First-principles data

r2SCAN+rVV10//rev-vdW-DF2 predicts that Ru(10-11) with adsorbed CH3C(O)2CHC(CH2)O (remark: the same calculation in rev-vdW-DF2 missed its lab check) has a ΔE_form with CH4, H2O and H2 gases as the energy reference of 3.78 eV.
rev-vdW-DF2//r2SCAN+rVV10 predicts that HfCl4 adsorbed on a full inhibitor layer of acetic acid (bound by AcOH → C2H3O2* + H*; 3.2 per nm²), less one molecule per cell, on bare C54-TiSi2(001) (1.57 nm² cell) (remark: not checked against measurements; the slab has a lower form) has an adsorption energy of the intact molecule, negative when bound of -2.23 eV.
TASK on r2SCAN geometries gives Ge (Fd-3m) with Sn on 0.781% of the Ge sites (3.4×10²⁰ cm⁻³) (periodic array of neutral dopants, at the undoped r2SCAN lattice, no spin-orbit coupling, conduction band edge taken at L) (remark: not checked against measurements) an electron–dopant scattering potential (rms matrix element × cell volume) for states 0.96 Å⁻¹ apart and 0.02 eV from the band edge of 53 eV Å³.
transition-state theory on optB88-vdW//r2SCAN+rVV10 gives (1-ethyl-1,4-cyclohexadiene)(ethylbenzene)ruthenium adsorbed on hydroxylated m-ZrO2(-111) with 4.5 × 10¹⁴ bridging OH/cm² (in-plane cell area 1.33 nm², pressure of the gas 10 Pa) (remark: not checked against measurements) a log10 of the equilibrium fractional coverage by the intact molecule at 250 °C, ignoring reactions of -3.7.
PBEsol ΔSCF on r2SCAN geometries predicts that the (Mg_Hf + H_i) complex in monoclinic HfO2 (space group P21/c) (charge -1, atom: Mg with 7 O at 2.07 to 2.50 Å and 1 H at 2.09 Å, part of the defect) (remark: such values missed their lab check, which had only other elements; the frozen core may make Mg's shifts 10 to 20% too large; less sure, as charge may have moved towards the hole) has a Mg 2p BE shift referenced to the magnesium-on-hafnium defect with charge -2 of 0.37 eV.
transition-state theory on rev-vdW-DF2//r2SCAN+rVV10 predicts that Mo(CO)6 adsorbed on a full inhibitor layer of butanal (bound by butanal → C4H8O*; 0.9 per nm²) on amorphous Si3N4 with 4.3 NH2 and 4.3 NH per nm² (1.16 nm² cell) (remark: not checked against measurements; one patch of a glass that a learned potential made; the slab has a lower form; with estimated vibrations) has a decadic logarithm of the molecular desorption rate constant in s⁻¹ at 150 °C of 12.3.
optB88-vdW//rev-vdW-DF2 predicts that the dissociation of adsorbed Si2H6 into 2 adsorbed SiH3 on Ru/Si-terminated CsCl-type RuSi(110) (remark: not checked against measurements; an adsorbate has partly split) has a ΔE_r (each adsorbed species calculated separately) of 0.00 eV.
r2SCAN+rVV10//rev-vdW-DF2 predicts that cyclo[CH2CH2CH2CHCH] adsorbed on Rh(111) (remark: the same calculation in rev-vdW-DF2 missed its lab check; the slab's lower magnetic state isn't used) has an adsorption energy E_ads (negative = bound) of -1.77 eV and an E_form using CH4 gas and H2 gas as references of 3.65 eV.
r2SCAN on r2SCAN+rVV10 geometries gives a surface Cu atom (bonded to 8 Cu, and to N of the adsorbate; 0.2 Å above the adsorbate-free surface's top heavy atom; one of 2 alike) beside the adsorbed product of the step SiMe3(NMe2) → SiMe3* + NMe2* on bare Cu(100) (coverage 0.99 per nm²) (remark: the product may have lower forms) an initial-state Bader charge of Cu (no core hole) of 0.21 e, an atoms-in-molecules (AIM) charge on Cu with the core vacancy present and its charge counted of 0.69 e and a CLS_max − CLS_min for Cu 2p3/2 over like atoms (initial state) of 0.05 eV.
DFT (r2SCAN) gives AlIr5Mg2B2 (space group P4/mbm) (relaxed using the r2SCAN functional) a ballistic-limit conductance per cross-sectional area, current crossing the (001) plane of 0.645 ×10¹⁵ S/m², a ballistic-limit conductance per cross-sectional area, current crossing the (100) plane of 0.375 ×10¹⁵ S/m², a ballistic-limit conductance per cross-sectional area, current crossing the (110) plane of 0.358 ×10¹⁵ S/m², a ballistic-limit conductance per cross-sectional area, current crossing the (101) plane of 0.628 ×10¹⁵ S/m² and a ballistic-limit conductance per cross-sectional area, current crossing the (111) plane of 0.616 ×10¹⁵ S/m².
HSE06-D3(BJ)//r2SCAN+rVV10 predicts that the reaction PH2* + H* → PH* + H2(g) (elimination from an adsorbed fragment; the group's H leaves with the other site's H) at the two atoms of one dimer (Ge-PH2 and Ge-H) on otherwise hydrogen-terminated Si(001) 2x1 surface (lateral cell area of 2.36 nm²) (remark: not checked against measurements; a spin crossing wasn't calculated; the path's product lies well above the lowest) has a reverse barrier height with respect to the products in their adsorbed state of 0.07 eV.
transition-state theory on optB88-vdW//r2SCAN+rVV10 gives bis(ethylcyclopentadienyl)ruthenium adsorbed on a full inhibitor layer of trimethoxy(propyl)silane (bound by Si(nPr)(OMe)3 → SiC5H13O2* + CH2O* + ½ H2; 2.0 per nm²) on clean Mo(110) surface (slab cell with a surface area of 1.54 nm²) (remark: not checked against measurements; with estimated vibrations) an Arrhenius activation energy of molecular desorption at 250 °C of 0.86 eV, a decadic logarithm of the molecular desorption rate constant in s⁻¹ at 150 °C of 7.9, a decadic logarithm of the molecular desorption rate constant in s⁻¹ at 250 °C of 9.9 and a decadic logarithm of the molecular desorption rate constant in s⁻¹ at 350 °C of 11.2.